Simulation summary

| Compound | Symmetry | Functional | max abs(m) in V atomic spheres [Bohr magnetons] |
|---|---|---|---|
| BaVMo2O8 | P-3m1 | DFT-HSE06 | 2.05 |